According to r²SCAN, Hf replacing Ta (site 1 of 2) in LaLuTa2O8 [C2, No. 5] (1 in 4) has a total spin moment per cell of 1 Bohr magnetons and a largest on-site spin moment of 0.204 Bohr magnetons. At the HSE06 level, a neutral P monovacancy (site 1 of 2) in Al4P3As [Amm2, No. 38] (32-atom cell) (remark: doubtful) shows a total spin moment per cell of 0.000 Bohr magnetons and a largest on-site spin moment of 0.000 Bohr magnetons. At the AM05 level, Sb substituting for Sn in rhombohedral K2Sn2O3 [R-3m] (1 in 8) (remark: doubtful) shows a total spin moment per cell of 0.252 Bohr magnetons and a largest on-site spin moment of 0.088 Bohr magnetons. At the MS2 level, a neutral F interstitial defect in vanadium dioxide [Pnma, No. 62] (24-atom cell) shows a total spin moment per cell of 7 Bohr magnetons and a largest on-site spin moment of 1.083 Bohr magnetons. At the mBJ level, Ni replacing Cu in 3R-CuRhO2 (1 in 7) shows a total spin moment per cell of 1 Bohr magnetons and a largest on-site spin moment of 0.790 Bohr magnetons. According to PW91, Bi replacing Sn (site 3 of 3) in SnSiC2 [P3m1, No. 156] (11.1% Bi) has a total spin moment per cell of 1 Bohr magnetons and a largest on-site spin moment of 0.351 Bohr magnetons. At the LDA level, a neutral Si monovacancy in SnSiO4 [Cmmm, No. 65] (under +1.5% of biaxial strain in the (001) plane ({001} on the underlying tetragonal axes), 24-atom cell) (remark: doubtful) shows a total spin moment per cell of 3.979 Bohr magnetons. At the LAK level, a neutral Al monovacancy (site 3 of 3) in ScAl3O6 [R3, No. 146] (40-atom cell) shows a total spin moment per cell of 3 Bohr magnetons and a largest on-site spin moment of 0.454 Bohr magnetons. At the r2SCAN+D3(BJ)-ATM level, S replacing Br in K4Cl3Br [R-3m, No. 166] (1 in 4) shows a total spin moment per cell of 1 Bohr magnetons and a largest on-site spin moment of 0.784 Bohr magnetons. According to PBE, B substituting for Si (site 2 of 2) in GeSi3O8 [P-4] (1 in 6) has a total spin moment per cell of 1 Bohr magnetons and a largest on-site spin moment of 0.146 Bohr magnetons. According to PBEsol, Al replacing Si in β-silicon nitride [P63/m, No. 176] (1 in 12) (remark: doubtful) has a total spin moment per cell of 0.416 Bohr magnetons and a largest on-site spin moment of 0.049 Bohr magnetons. According to LDA, La replacing Ba (next to 3 S and 3 Se) in Ba3S2Se [P-6m2, No. 187] (16.7% La) (remark: doubtful) has a total spin moment per cell of 0.000 Bohr magnetons and a largest on-site spin moment of 0.000 Bohr magnetons. At the PBE level, Fe substituting for Ti (site 1 of 2) in Ba2SrTi3O9 [Pm] (1 in 6) shows a total spin moment per cell of 4 Bohr magnetons and a largest on-site spin moment of 3.061 Bohr magnetons. According to rVV10, a neutral Sb monovacancy in iron antimonate [Cmmm, No. 65] (24-atom cell) (remark: doubtful) has a total spin moment per cell of 0.062 Bohr magnetons and a largest on-site spin moment of 2.617 Bohr magnetons. According to LDA, Cd replacing Ga (site 2 of 6) in In2Ga6Se5S3 [P3m1, No. 156] (16.7% Cd) (remark: doubtful) has a total spin moment per cell of 0.020 Bohr magnetons and a largest on-site spin moment of 0.009 Bohr magnetons. According to PBE, a neutral O monovacancy in K2TaNbO6 [Fm-3m, No. 225] (30-atom cell) (remark: doubtful: the moment doesn't fit the electron count, so bands are partly filled on this k-mesh) has a total spin moment per cell of 1.023 Bohr magnetons and a largest on-site spin moment of 0.401 Bohr magnetons. According to PBE+D3(BJ), C replacing N (site 5 of 6) in GaAlN2 [P3m1, No. 156] (16.7% C) (remark: doubtful) has a total spin moment per cell of 0.235 Bohr magnetons and a largest on-site spin moment of 0.208 Bohr magnetons. At the PBEsol level, Ti replacing Al (site 1 of 2) in ScInAl2O6 [R3, No. 146] (1 in 8) (remark: doubtful) shows a total spin moment per cell of 0.926 Bohr magnetons. According to PBEsol, O replacing F in CaCrF4 [I4/mcm, No. 140] (1 in 16) has a total spin moment per cell of 15 Bohr magnetons and a largest on-site spin moment of 3.423 Bohr magnetons. According to PBEsol, Au replacing Mg in MgInAlO4 [R3m, No. 160] (1 in 4) has a total spin moment per cell of 1 Bohr magnetons and a largest on-site spin moment of 0.459 Bohr magnetons. According to PBE, a neutral In vacancy in In2GaAlO6 [P-6m2] (30-atom cell) has a total spin moment per cell of 2.998 Bohr magnetons and a largest on-site spin moment of 0.298 Bohr magnetons. At the r²SCAN level, a neutral O monovacancy (site 6 of 8) in Ag2Ta8O21 [C2/m, No. 12] (31-atom cell) shows a total spin moment per cell of 2.001 Bohr magnetons and a largest on-site spin moment of 0.667 Bohr magnetons. According to LDA+U, Cl replacing O (site 3 of 5) in titanium dioxide [C2, No. 5] (1 in 16) has a total spin moment per cell of 1 Bohr magnetons and a largest on-site spin moment of 0.471 Bohr magnetons. At the SCC-DFTB (tight binding) level, a neutral Si vacancy (site 2 of 3) in open-framework silicon (Si24) (36-atom cell) shows a total spin moment per cell of 0.000 Bohr magnetons and a largest on-site spin moment of 0.000 Bohr magnetons. According to PBE, Si replacing Ga in Ga4AsN3 [P-43m, No. 215] (1 in 16) (remark: doubtful) has a total spin moment per cell of 0.036 Bohr magnetons and a largest on-site spin moment of 0.003 Bohr magnetons. At the PBE level, Hg replacing Al (next to 3 As and 1 P) in GaAl2P2As [P3m1, No. 156] (1 in 8) (remark: doubtful) shows a total spin moment per cell of 0.419 Bohr magnetons and a largest on-site spin moment of 0.047 Bohr magnetons. According to PBEsol, Ga replacing Si (site 2 of 2) in HfZrSi2O8 [I-4m2, No. 119] (16.7% Ga) (remark: doubtful: the moment doesn't fit the electron count, so bands are partly filled on this k-mesh) has a total spin moment per cell of 0.768 Bohr magnetons and a largest on-site spin moment of 0.075 Bohr magnetons. At the PBE+D3 level, a neutral As vacancy in AlInGa2P3As [Pm] (32-atom cell) (remark: doubtful) shows a total spin moment per cell of 0.154 Bohr magnetons and a largest on-site spin moment of 0.043 Bohr magnetons. According to vdW-DF2, Sb substituting for Se in MoVS3Se [P3m1] (1 in 4) (remark: doubtful) has a total spin moment per cell of 2.753 Bohr magnetons. At the LDA level, Ga replacing Sn in alpha-tin monosulfide (6.25% Ga) (remark: doubtful) shows a total spin moment per cell of 0.333 Bohr magnetons and a largest on-site spin moment of 0.146 Bohr magnetons. At the PBE level, a neutral N monovacancy (site 5 of 8) in GeSi5N8 [Pm, No. 6] (28-atom cell) (remark: doubtful) shows a total spin moment per cell of 0.467 Bohr magnetons and a largest on-site spin moment of 0.099 Bohr magnetons. At the PBE level, neutral interstitial F in potassium tetrafluoroaurate [I4/mcm, No. 140] (24-atom cell) shows a total spin moment per cell of 1 Bohr magnetons and a largest on-site spin moment of 0.406 Bohr magnetons.